Simulation summary

DFT (PBEsol) run on ZrPtSi (space group F4̄3m), neutral interstitial Cu atom, 24-atom simulation cell finished: largest shift of a host atom = 0.052 Å
DFT (PBEsol) run on KTiO3 (space group Pmm2), neutral H interstitial, 30-atom cell finished: largest shift of a host atom = 0.498 Å
DFT (PBE) run on HfZrTi₂O₈ (space group I4̄), neutral O vacancy (site 1 of 2), 24-atom simulation cell finished: largest shift of a host atom = 0.236 Å
DFT (PBEsol) run on Ti₂TaNbRu₄ (space group P4/mmm), neutral interstitial B atom, 32-atom simulation cell finished: largest shift of a host atom = 0.406 Å
DFT (PBEsol) run on Ge2SiN4 (space group Cc), neutral Li interstitial, 28-atom cell finished: largest shift of a host atom = 0.235 Å
DFT (PBEsol) run on Na2NiAlF7 (space group Imma), neutral Li interstitial, 44-atom cell finished: largest shift of a host atom = 0.494 Å
DFT (PBEsol) run on ordered Ga₀.₇₅Al₀.₂₅N (space group Pm), neutral interstitial O atom, 32-atom simulation cell finished: largest shift of a host atom = 0.615 Å
DFT (PBEsol) run on chalcopyrite zinc tin antimonide, neutral interstitial Sb, 32-atom simulation cell finished: largest shift of a host atom = 1.879 Å
DFT (PBE) run on zinc-blende Sn₀.₅Ge₀.₅, neutral interstitial Li atom, 32-atom simulation cell finished: largest shift of a host atom = 0.037 Å
rev-vdW-DF2 run on RuFeCl₆ (space group P3̄1m), neutral interstitial Fe, 24-atom simulation cell finished: largest shift of a host atom = 0.178 Å
DFT (PBEsol) run on ruthenia (RuO₂) (space group P4₂/mnm), neutral interstitial H atom, 24-atom simulation cell finished: largest shift of a host atom = 0.266 Å
DFT (PBEsol) run on ordered Ge₀.₂₅Si₀.₇₅O₂ (space group Cmmm), neutral interstitial Li atom, 24-atom simulation cell finished: largest shift of a host atom = 0.186 Å
DFT (PBEsol) run on In4Te3 (space group R-3m), neutral N interstitial, 28-atom cell finished: largest shift of a host atom = 0.805 Å
r2SCAN meta-GGA run on Ag₂Ta₈O₂₁ (space group C2/m), neutral O vacancy (site 6 of 8), 31-atom simulation cell finished: largest shift of a host atom = 0.171 Å
DFT-LDA run on NiAs-type platinum monobismuthide (space group P6₃/mmc), neutral interstitial Bi, 32-atom simulation cell finished: largest shift of a host atom = 2.602 Å
rev-vdW-DF2 run on WSeTe (space group P6̄m2), neutral interstitial Se, 24-atom simulation cell finished: largest shift of a host atom = 0.345 Å
DFT (PBE) run on In2GaAlO6 (space group P-6m2), neutral Ga interstitial, 30-atom cell finished: largest shift of a host atom = 1.076 Å
DFT (PBEsol) run on Ti₃MoAl₈ (space group Imm2), neutral interstitial B atom, 24-atom simulation cell finished: largest shift of a host atom = 0.174 Å
PBE+D3(BJ) run on W3MoS8 (space group Pmm2), neutral Li interstitial, 24-atom cell finished: largest shift of a host atom = 0.941 Å
DFT (PBE) run on willemite-II trisilicon tetranitride (space group I4̄3d), neutral interstitial H atom, 28-atom simulation cell finished: largest shift of a host atom = 0.091 Å
r2SCAN meta-GGA run on Nb3Ir (space group Pm-3n), neutral C interstitial, 32-atom cell finished: largest shift of a host atom = 0.383 Å
DFT (PBEsol) run on yttrium orthoniobate (YNbO₄) (space group P2/c), neutral O vacancy (4-fold site), 24-atom simulation cell finished: largest shift of a host atom = 0.097 Å
DFT (PBE) run on Zn₃AlGaO₆ (space group R3m), neutral interstitial Zn, 33-atom simulation cell finished: largest shift of a host atom = 1.284 Å
rev-vdW-DF2 run on CrSiTe3 (space group R-3), neutral Cr interstitial, 30-atom cell finished: largest shift of a host atom = 0.085 Å
r2SCAN+rVV10 run on SnGe₂Sb₆S₃Te₉ (space group Cm), neutral interstitial Sn, 42-atom simulation cell finished: largest shift of a host atom = 0.530 Å
DFT (PBE) run on zinc silicon nitride (ZnSiN₂) (space group P3m1), neutral interstitial Si, 36-atom simulation cell finished: largest shift of a host atom = 1.349 Å
DFT (PBEsol) run on wurtzite AlP (space group P63mc), neutral H interstitial, 36-atom cell finished: largest shift of a host atom = 0.690 Å
DFT (PBEsol) run on Sr₂CuAsO₆ (space group Fm3̄m), neutral interstitial O, 40-atom simulation cell finished: largest shift of a host atom = 0.339 Å
r2SCAN meta-GGA run on LaYTa₂O₈ (space group C2), neutral interstitial Cu atom, 24-atom simulation cell finished: largest shift of a host atom = 0.202 Å
PBE+D3(BJ) run on trigonal tellurium (space group P3₂21), neutral interstitial O atom, 27-atom simulation cell finished: largest shift of a host atom = 0.417 Å
r2SCAN meta-GGA run on MgCuSn (space group F4̄3m), neutral interstitial B atom, 24-atom simulation cell finished: largest shift of a host atom = 0.468 Å
DFT (PBEsol) run on AuAg₉In₂ (space group P4/mmm), neutral interstitial Au, 24-atom simulation cell finished: largest shift of a host atom = 1.636 Å